Computed values

intermetallic BaPd2Pb3 [#191]
functional: r2SCAN meta-GGA
volumetric mass density: 9.96 g cm⁻³
E_coh per atom: 3.52 eV atom⁻¹
density of states at the Fermi energy: 0.53 per eV per atom

CoCrO7P [#4]
functional: r2SCAN+U
volumetric mass density: 3.06 g cm⁻³
energy above the convex hull of competing phases: 58 meV per atom

Mg2LiIO6 [#146]
functional: DFT (PBE)
volumetric mass density: 4.11 g cm⁻³
E_coh per atom: 4.06 eV atom⁻¹

intermetallic Th3Ir2AgGa3 [#189]
functional: r2SCAN meta-GGA
volumetric mass density: 12.14 g cm⁻³
energy above the convex hull of competing phases: 22 meV per atom
E_coh per atom: 5.62 eV atom⁻¹
density of states at the Fermi energy: 0.30 per eV per atom

CuScZrSe4 [Imma]
functional: DFT (PBE)
volumetric mass density: 5.18 g cm⁻³
energy above the convex hull of competing phases: 7 meV per atom
E_coh per atom: 4.70 eV atom⁻¹
density of states at the Fermi energy: 0.04 per eV per atom

MnP9F2 [#164]
functional: r2SCAN+rVV10
volumetric mass density: 2.67 g cm⁻³
energy above the convex hull of competing phases: 61 meV per atom
E_coh per atom: 3.76 eV atom⁻¹

YB2C2 [#127]
functional: r2SCAN meta-GGA
volumetric mass density: 4.39 g cm⁻³
energy above the convex hull of competing phases: -48 meV per atom
E_coh per atom: 6.88 eV atom⁻¹
density of states at the Fermi energy: 0.18 per eV per atom

cesium manganese aluminum arsenide (CsMn4AlAs4) [#119]
functional: r2SCAN+rVV10
volumetric mass density: 4.91 g cm⁻³
energy above the convex hull of competing phases: 73 meV per atom
E_coh per atom: 3.57 eV atom⁻¹

Ni3LiSiB [#191]
functional: r2SCAN meta-GGA
volumetric mass density: 5.42 g cm⁻³
E_coh per atom: 4.79 eV atom⁻¹
density of states at the Fermi energy: 0.297 per eV per atom

thorium nickel silicide (ThNi2Si) [#63]
functional: r2SCAN meta-GGA
volumetric mass density: 9.47 g cm⁻³
energy above the convex hull of competing phases: 91 meV per atom
E_coh per atom: 5.61 eV atom⁻¹
density of states at the Fermi energy: 0.67 per eV per atom

YB2C [R-3m]
functional: r2SCAN meta-GGA
volumetric mass density: 4.49 g cm⁻³
energy above the convex hull of competing phases: 45 meV per atom
E_coh per atom: 6.60 eV atom⁻¹
density of states at the Fermi energy: 0.22 per eV per atom

intermetallic RbPdPb [#216]
functional: r2SCAN meta-GGA
volumetric mass density: 6.18 g cm⁻³
energy above the convex hull of competing phases: 170 meV per atom
E_coh per atom: 2.70 eV atom⁻¹
density of states at the Fermi energy: 0.03 per eV per atom

Cs2MgH4 [I4/mmm]
functional: r2SCAN meta-GGA
volumetric mass density: 3.54 g cm⁻³

Cs3Rb4K2As3 [P-3m1]
functional: r2SCAN+rVV10
volumetric mass density: 3.94 g cm⁻³
energy above the convex hull of competing phases: 2 meV per atom
E_coh per atom: 1.84 eV atom⁻¹

PtTeCl [#14]
functional: r2SCAN+rVV10
volumetric mass density: 7.94 g cm⁻³
energy above the convex hull of competing phases: 87 meV per atom
E_coh per atom: 3.80 eV atom⁻¹

barium ditelluride [#140]
functional: r2SCAN+rVV10
volumetric mass density: 5.63 g cm⁻³
energy above the convex hull of competing phases: -5 meV per atom
E_coh per atom: 3.84 eV atom⁻¹

cesium holmium sulfide (CsHoS2) [#140]
functional: r2SCAN+rVV10
volumetric mass density: 4.75 g cm⁻³
energy above the convex hull of competing phases: 266 meV per atom

scandium oxychloride [#59]
functional: r2SCAN+rVV10
volumetric mass density: 2.90 g cm⁻³
energy above the convex hull of competing phases: 18 meV per atom
E_coh per atom: 6.12 eV atom⁻¹

intermetallic Ho5In3 [#12]
functional: r2SCAN meta-GGA
volumetric mass density: 8.54 g cm⁻³
energy above the convex hull of competing phases: 13 meV per atom
density of states at the Fermi energy: 0.85 per eV per atom

hafnium niobium carbide (HfNb6C) [#139]
functional: r2SCAN+rVV10
volumetric mass density: 9.23 g cm⁻³
energy above the convex hull of competing phases: 59 meV per atom
E_coh per atom: 7.10 eV atom⁻¹
density of states at the Fermi energy: 0.98 per eV per atom

Cs2ZnPb [Cmcm]
functional: r2SCAN+rVV10
volumetric mass density: 5.15 g cm⁻³
energy above the convex hull of competing phases: -11 meV per atom
E_coh per atom: 1.81 eV atom⁻¹

AsH3 [R3]
functional: rev-vdW-DF2
volumetric mass density: 1.92 g cm⁻³
energy above the convex hull of competing phases: 131 meV per atom
measured: AsH3 (phase not stated): density 1.96 g/cm³ (103 K)

Rb3Ag2Cu2O8 [P-1]
functional: r2SCAN meta-GGA
volumetric mass density: 4.63 g cm⁻³
energy above the convex hull of competing phases: 60 meV per atom
E_coh per atom: 3.34 eV atom⁻¹
density of states at the Fermi energy: 0.44 per eV per atom

lead carbonate [#160]
functional: r2SCAN+rVV10
volumetric mass density: 6.95 g cm⁻³
energy above the convex hull of competing phases: 11 meV per atom
E_coh per atom: 5.39 eV atom⁻¹
measured: PbCO3 (Pnma): cohesive energy 2358.3 kJ/mol (298 K); PbCO3 (cerussite, Pnma): density 6.5 g/cm³ (approximate value)

lanthanum niobate [#141]
functional: r2SCAN meta-GGA
volumetric mass density: 4.96 g cm⁻³
energy above the convex hull of competing phases: 77 meV per atom
E_coh per atom: 6.97 eV atom⁻¹
measured: LaNbO4 (monoclinic, C2/c): density 5.906 g/cm³ (powder, X-ray density, XRD unit cell)

dithallium tritelluride [#109]
functional: r2SCAN meta-GGA
volumetric mass density: 5.91 g cm⁻³
E_coh per atom: 2.28 eV atom⁻¹
measured: Tl2Te3 (monoclinic, Cc): density 7.988 g/cm³ (X-ray density, X-ray diffraction)

I-gold(I) bromide
functional: r2SCAN+rVV10
volumetric mass density: 8.34 g cm⁻³
energy above the convex hull of competing phases: 34 meV per atom
E_coh per atom: 2.73 eV atom⁻¹
measured: AuBr (phase not stated): density 7.9 g/cm³, cohesive energy 494 kJ/mol, or 2.56 eV per atom (heats of formation)

BeBP2 [I-42d]
functional: r2SCAN meta-GGA
volumetric mass density: 2.55 g cm⁻³
energy above the convex hull of competing phases: 240 meV per atom
E_coh per atom: 4.37 eV atom⁻¹
density of states at the Fermi energy: 0.42 per eV per atom

K4CaTe3 [I4/mcm]
functional: DFT (PBE)
volumetric mass density: 3.29 g cm⁻³
energy above the convex hull of competing phases: 134 meV per atom
E_coh per atom: 2.64 eV atom⁻¹

Sc2GeF8 [#12]
functional: r2SCAN+rVV10
volumetric mass density: 3.18 g cm⁻³
energy above the convex hull of competing phases: 24 meV per atom
E_coh per atom: 5.48 eV atom⁻¹

thallium radium oxide (Tl2Ra2O5) [#46]
functional: r2SCAN meta-GGA
volumetric mass density: 9.13 g cm⁻³
energy above the convex hull of competing phases: 8 meV per atom
E_coh per atom: 4.05 eV atom⁻¹
density of states at the Fermi energy: 0.05 per eV per atom

rubidium lutetium chloride (Rb3LuCl6) [#225]
functional: DFT (PBE)
volumetric mass density: 2.89 g cm⁻³
energy above the convex hull of competing phases: 54 meV per atom
E_coh per atom: 3.62 eV atom⁻¹